{"formula": "PtAg4Au", "sg": "P4/mmm", "xc": "r²SCAN", "states at the Fermi level [per eV per atom]": 0.32}